- SrAg2Te2 in P-3m1, cell parameters taken from CaAg2Te2: LDA (VWN) theoretical E_g 0.75 eV